DFT results

compound  system  theory  remark  result
bilayer of α-In2Se3-type Al2Te3 (fourfold side up) on α-In2Se3-type Al2Te3 (fourfold side down) with its upper layer shifted 5/12 of the cell's long diagonal from AbBcA AcBbA stacking  sites lettered from the bottom, anions in capitals, AbBcA BaCcB is at 1/3  r²SCAN+rVV10  not checked against measurements  ΔE vs. AbBcA BaCcB stacking 10.14 meV per unit cell; d_int (distance between the layers' facing atomic planes) 3.567 Å; potential step (top vacuum minus bottom vacuum) 33.9 mV
a bilayer of α-In2Se3-type In2S3 (fourfold side up) on α-In2Se3-type In2S3 (fourfold side down) in AbBcA AcBbA stacking  at +4% biaxial strain, sites lettered from the bottom, anions in capitals  optB86b-vdW  not checked against measurements  ΔE vs. AbBcA BaCcB stacking 130.38 meV per unit cell; d_int (distance between the layers' facing atomic planes) 3.719 Å